Boltzmann equation in r2SCAN, with Se's mass set to 32.1 predicts that monoclinic CuAlTeSe (Cc) (temperature: 300, mass of: Se, mass: 32.1) has an average lattice thermal conductivity at 300 K (BTE, r2SCAN) with the atomic mass of one element changed of 7.29 W/(m·K), a largest eigenvalue of κ_lat (r2SCAN, phonon BTE, T = 300 K, one element's mass altered) of 8.27 W/(m·K), a lowest directional κL at 300 K (r2SCAN, phonon BTE, mass of one element altered) of 6.67 W/(m·K), a ratio of κph along the most conductive direction to that along the least conductive at 300 K with one element assigned a different mass (Boltzmann transport, r²SCAN meta-GGA) of 1.24, an orientationally averaged lattice thermal conductivity κl at 300 K with monoisotopic elements and mass substitution on one species (Peierls–Boltzmann equation, r2SCAN) of 7.39 W/(m·K) and a mean phonon Γ/ω at 300 K (r2SCAN BTE, atomic mass of one species altered) of 2.13 %. Boltzmann equation in r2SCAN, with Li's mass set to 107.9 predicts that Li2ZnSnTe4 (I-42m) (temperature: 300, mass of: Li, mass: 107.9) has an average lattice thermal conductivity at 300 K (BTE, r2SCAN) with the atomic mass of one element changed of 2.90 W/(m·K), a largest eigenvalue of κ_lat (r2SCAN, phonon BTE, T = 300 K, one element's mass altered) of 3.41 W/(m·K), a lowest directional κL at 300 K (r2SCAN, phonon BTE, mass of one element altered) of 1.88 W/(m·K), a ratio of κph along the most conductive direction to that along the least conductive at 300 K with one element assigned a different mass (Boltzmann transport, r²SCAN meta-GGA) of 1.82, an orientationally averaged lattice thermal conductivity κl at 300 K with monoisotopic elements and mass substitution on one species (Peierls–Boltzmann equation, r2SCAN) of 2.98 W/(m·K) and a mean phonon Γ/ω at 300 K (r2SCAN BTE, atomic mass of one species altered) of 1.70 %. Boltzmann equation in r2SCAN+rVV10, with Te's mass set to 8 gives GeSiTe3 (R3) (temperature: 300, mass of: Te, mass: 8.0) an average lattice thermal conductivity at 300 K (BTE, r2SCAN) with the atomic mass of one element changed of 2.25 W/(m·K), a largest eigenvalue of κ_lat (r2SCAN, phonon BTE, T = 300 K, one element's mass altered) of 2.71 W/(m·K), a lowest directional κL at 300 K (r2SCAN, phonon BTE, mass of one element altered) of 1.31 W/(m·K), a ratio of κph along the most conductive direction to that along the least conductive at 300 K with one element assigned a different mass (Boltzmann transport, r²SCAN meta-GGA) of 2.07, an orientationally averaged lattice thermal conductivity κl at 300 K with monoisotopic elements and mass substitution on one species (Peierls–Boltzmann equation, r2SCAN) of 2.28 W/(m·K) and a mean phonon Γ/ω at 300 K (r2SCAN BTE, atomic mass of one species altered) of 2.00 %. Boltzmann equation in r2SCAN, with Mg's mass set to 50 predicts that orthorhombic Mg3TeSe2 (Cmc2_1) (temperature: 300, mass of: Mg, mass: 50.0) has an average lattice thermal conductivity at 300 K (BTE, r2SCAN) with the atomic mass of one element changed of 8.37 W/(m·K), a largest eigenvalue of κ_lat (r2SCAN, phonon BTE, T = 300 K, one element's mass altered) of 9.17 W/(m·K), a lowest directional κL at 300 K (r2SCAN, phonon BTE, mass of one element altered) of 7.73 W/(m·K), a ratio of κph along the most conductive direction to that along the least conductive at 300 K with one element assigned a different mass (Boltzmann transport, r²SCAN meta-GGA) of 1.19, an orientationally averaged lattice thermal conductivity κl at 300 K with monoisotopic elements and mass substitution on one species (Peierls–Boltzmann equation, r2SCAN) of 8.70 W/(m·K) and a mean phonon Γ/ω at 300 K (r2SCAN BTE, atomic mass of one species altered) of 0.89 %. Boltzmann equation in r2SCAN, with N's mass set to 23.1 gives monoclinic YIn3N4 (Cm) (temperature: 300, mass of: N, mass: 23.1) an average lattice thermal conductivity at 300 K (BTE, r2SCAN) with the atomic mass of one element changed of 41.55 W/(m·K), a largest eigenvalue of κ_lat (r2SCAN, phonon BTE, T = 300 K, one element's mass altered) of 48.32 W/(m·K), a lowest directional κL at 300 K (r2SCAN, phonon BTE, mass of one element altered) of 35.34 W/(m·K), a ratio of κph along the most conductive direction to that along the least conductive at 300 K with one element assigned a different mass (Boltzmann transport, r²SCAN meta-GGA) of 1.37, an orientationally averaged lattice thermal conductivity κl at 300 K with monoisotopic elements and mass substitution on one species (Peierls–Boltzmann equation, r2SCAN) of 41.71 W/(m·K) and a mean phonon Γ/ω at 300 K (r2SCAN BTE, atomic mass of one species altered) of 0.40 %. Boltzmann equation in r2SCAN+rVV10, with O's mass set to 79 predicts that monoclinic Sb2OSe2 (C2/m) (temperature: 300, mass of: O, mass: 79.0) has an average lattice thermal conductivity at 300 K (BTE, r2SCAN) with the atomic mass of one element changed of 1.72 W/(m·K), a largest eigenvalue of κ_lat (r2SCAN, phonon BTE, T = 300 K, one element's mass altered) of 3.33 W/(m·K), a lowest directional κL at 300 K (r2SCAN, phonon BTE, mass of one element altered) of 0.79 W/(m·K), a ratio of κph along the most conductive direction to that along the least conductive at 300 K with one element assigned a different mass (Boltzmann transport, r²SCAN meta-GGA) of 4.20, an orientationally averaged lattice thermal conductivity κl at 300 K with monoisotopic elements and mass substitution on one species (Peierls–Boltzmann equation, r2SCAN) of 1.73 W/(m·K) and a mean phonon Γ/ω at 300 K (r2SCAN BTE, atomic mass of one species altered) of 5.43 %. Boltzmann equation in r2SCAN+rVV10, with Nb's mass set to 180.9 gives triclinic Nb2Se9 (P-1) (temperature: 300, mass of: Nb, mass: 180.9) an average lattice thermal conductivity at 300 K (BTE, r2SCAN) with the atomic mass of one element changed of 1.42 W/(m·K), a largest eigenvalue of κ_lat (r2SCAN, phonon BTE, T = 300 K, one element's mass altered) of 3.07 W/(m·K), a lowest directional κL at 300 K (r2SCAN, phonon BTE, mass of one element altered) of 0.49 W/(m·K), a ratio of κph along the most conductive direction to that along the least conductive at 300 K with one element assigned a different mass (Boltzmann transport, r²SCAN meta-GGA) of 6.29, an orientationally averaged lattice thermal conductivity κl at 300 K with monoisotopic elements and mass substitution on one species (Peierls–Boltzmann equation, r2SCAN) of 1.42 W/(m·K) and a mean phonon Γ/ω at 300 K (r2SCAN BTE, atomic mass of one species altered) of 2.76 %. Boltzmann equation in r2SCAN+rVV10, with Sn's mass set to 28.1 predicts that triclinic Al2Sn4O10(O2) (P-1) (temperature: 300, grain: 20, mass of: Sn, mass: 28.1) has an average lattice thermal conductivity at 300 K (BTE, r2SCAN) with the atomic mass of one element changed of 4.08 W/(m·K), a largest eigenvalue of κ_lat (r2SCAN, phonon BTE, T = 300 K, one element's mass altered) of 4.97 W/(m·K), a lowest directional κL at 300 K (r2SCAN, phonon BTE, mass of one element altered) of 3.28 W/(m·K), a ratio of κph along the most conductive direction to that along the least conductive at 300 K with one element assigned a different mass (Boltzmann transport, r²SCAN meta-GGA) of 1.52, an orientationally averaged lattice thermal conductivity κl at 300 K with monoisotopic elements and mass substitution on one species (Peierls–Boltzmann equation, r2SCAN) of 4.09 W/(m·K) and a mean phonon Γ/ω at 300 K (r2SCAN BTE, atomic mass of one species altered) of 2.39 %. Boltzmann equation in r2SCAN, with Sr's mass set to 40.1 predicts that monoclinic SrAl2O4 (temperature: 300, mass of: Sr, mass: 40.1) has an average lattice thermal conductivity at 300 K (BTE, r2SCAN) with the atomic mass of one element changed of 3.08 W/(m·K), a largest eigenvalue of κ_lat (r2SCAN, phonon BTE, T = 300 K, one element's mass altered) of 3.34 W/(m·K), a lowest directional κL at 300 K (r2SCAN, phonon BTE, mass of one element altered) of 2.84 W/(m·K), a ratio of κph along the most conductive direction to that along the least conductive at 300 K with one element assigned a different mass (Boltzmann transport, r²SCAN meta-GGA) of 1.17, an orientationally averaged lattice thermal conductivity κl at 300 K with monoisotopic elements and mass substitution on one species (Peierls–Boltzmann equation, r2SCAN) of 3.08 W/(m·K) and a mean phonon Γ/ω at 300 K (r2SCAN BTE, atomic mass of one species altered) of 2.29 %. Boltzmann equation in r2SCAN, with Zn's mass set to 28.1 gives ZnSc2O4 spinel (temperature: 300, grain: 20, mass of: Zn, mass: 28.1) an average lattice thermal conductivity at 300 K (BTE, r2SCAN) with the atomic mass of one element changed of 17.37 W/(m·K), a largest eigenvalue of κ_lat (r2SCAN, phonon BTE, T = 300 K, one element's mass altered) of 17.37 W/(m·K), a lowest directional κL at 300 K (r2SCAN, phonon BTE, mass of one element altered) of 17.37 W/(m·K), a ratio of κph along the most conductive direction to that along the least conductive at 300 K with one element assigned a different mass (Boltzmann transport, r²SCAN meta-GGA) of 1.00, an orientationally averaged lattice thermal conductivity κl at 300 K with monoisotopic elements and mass substitution on one species (Peierls–Boltzmann equation, r2SCAN) of 17.47 W/(m·K) and a mean phonon Γ/ω at 300 K (r2SCAN BTE, atomic mass of one species altered) of 1.73 %. Boltzmann equation in r2SCAN, with Cd's mass set to 65.4 predicts that monoclinic Cu2CdSiSe2S2 (C2) (temperature: 300, mass of: Cd, mass: 65.4) has an average lattice thermal conductivity at 300 K (BTE, r2SCAN) with the atomic mass of one element changed of 3.41 W/(m·K), a largest eigenvalue of κ_lat (r2SCAN, phonon BTE, T = 300 K, one element's mass altered) of 3.66 W/(m·K), a lowest directional κL at 300 K (r2SCAN, phonon BTE, mass of one element altered) of 3.08 W/(m·K), a ratio of κph along the most conductive direction to that along the least conductive at 300 K with one element assigned a different mass (Boltzmann transport, r²SCAN meta-GGA) of 1.19, an orientationally averaged lattice thermal conductivity κl at 300 K with monoisotopic elements and mass substitution on one species (Peierls–Boltzmann equation, r2SCAN) of 3.44 W/(m·K) and a mean phonon Γ/ω at 300 K (r2SCAN BTE, atomic mass of one species altered) of 3.22 %. Boltzmann equation in r2SCAN, with Sr's mass set to 300 predicts that orthorhombic SrNb2O4 (Pbcm) (temperature: 300, mass of: Sr, mass: 300.0) has an average lattice thermal conductivity at 300 K (BTE, r2SCAN) with the atomic mass of one element changed of 22.50 W/(m·K), a largest eigenvalue of κ_lat (r2SCAN, phonon BTE, T = 300 K, one element's mass altered) of 31.07 W/(m·K), a lowest directional κL at 300 K (r2SCAN, phonon BTE, mass of one element altered) of 7.20 W/(m·K), a ratio of κph along the most conductive direction to that along the least conductive at 300 K with one element assigned a different mass (Boltzmann transport, r²SCAN meta-GGA) of 4.31, an orientationally averaged lattice thermal conductivity κl at 300 K with monoisotopic elements and mass substitution on one species (Peierls–Boltzmann equation, r2SCAN) of 22.87 W/(m·K) and a mean phonon Γ/ω at 300 K (r2SCAN BTE, atomic mass of one species altered) of 0.65 %. Boltzmann equation in r2SCAN+rVV10, with Ta's mass set to 50.9 gives sulvanite-type Cu3TaSe4 (P-43m) (temperature: 300, mass of: Ta, mass: 50.9) an average lattice thermal conductivity at 300 K (BTE, r2SCAN) with the atomic mass of one element changed of 5.76 W/(m·K), a largest eigenvalue of κ_lat (r2SCAN, phonon BTE, T = 300 K, one element's mass altered) of 5.76 W/(m·K), a lowest directional κL at 300 K (r2SCAN, phonon BTE, mass of one element altered) of 5.76 W/(m·K), a ratio of κph along the most conductive direction to that along the least conductive at 300 K with one element assigned a different mass (Boltzmann transport, r²SCAN meta-GGA) of 1.00, an orientationally averaged lattice thermal conductivity κl at 300 K with monoisotopic elements and mass substitution on one species (Peierls–Boltzmann equation, r2SCAN) of 5.90 W/(m·K) and a mean phonon Γ/ω at 300 K (r2SCAN BTE, atomic mass of one species altered) of 1.23 %. Boltzmann equation in r2SCAN, with Zn's mass set to 200.6 predicts that monoclinic Cu2ZnGeTeS3 (Cm) (temperature: 300, mass of: Zn, mass: 200.6) has an average lattice thermal conductivity at 300 K (BTE, r2SCAN) with the atomic mass of one element changed of 4.88 W/(m·K), a largest eigenvalue of κ_lat (r2SCAN, phonon BTE, T = 300 K, one element's mass altered) of 5.53 W/(m·K), a lowest directional κL at 300 K (r2SCAN, phonon BTE, mass of one element altered) of 4.53 W/(m·K), a ratio of κph along the most conductive direction to that along the least conductive at 300 K with one element assigned a different mass (Boltzmann transport, r²SCAN meta-GGA) of 1.22, an orientationally averaged lattice thermal conductivity κl at 300 K with monoisotopic elements and mass substitution on one species (Peierls–Boltzmann equation, r2SCAN) of 5.06 W/(m·K) and a mean phonon Γ/ω at 300 K (r2SCAN BTE, atomic mass of one species altered) of 2.31 %. Boltzmann equation in r2SCAN+rVV10, with P's mass set to 121.8 gives monoclinic CdAsP (C2) (temperature: 300, mass of: P, mass: 121.8) an average lattice thermal conductivity at 300 K (BTE, r2SCAN) with the atomic mass of one element changed of 3.97 W/(m·K), a largest eigenvalue of κ_lat (r2SCAN, phonon BTE, T = 300 K, one element's mass altered) of 5.82 W/(m·K), a lowest directional κL at 300 K (r2SCAN, phonon BTE, mass of one element altered) of 3.04 W/(m·K), a ratio of κph along the most conductive direction to that along the least conductive at 300 K with one element assigned a different mass (Boltzmann transport, r²SCAN meta-GGA) of 1.92, an orientationally averaged lattice thermal conductivity κl at 300 K with monoisotopic elements and mass substitution on one species (Peierls–Boltzmann equation, r2SCAN) of 4.00 W/(m·K) and a mean phonon Γ/ω at 300 K (r2SCAN BTE, atomic mass of one species altered) of 1.70 %.